Computed values

Formula, Symmetry, Theory, Largest spin moment on one atom [μB]
CrGaF5, "Immm, no. 71", LAK, 3.747
LaGd3O6, "P3m1, no. 156", HSEsol, 6.869